| crystal | space group | theory | result |
|---|---|---|---|
| Ti₂IBr₃ | No. 31 | r2SCAN+U+rVV10 | average QTAIM charge of Ti 1.44 e; average QTAIM charge of I -0.66 e; average QTAIM charge of Br -0.74 e |
| LaZnCl5 | C2/c | r2SCAN+rVV10 | average QTAIM charge of La 2.15 e; average QTAIM charge of Zn 1.20 e; average QTAIM charge of Cl -0.67 e |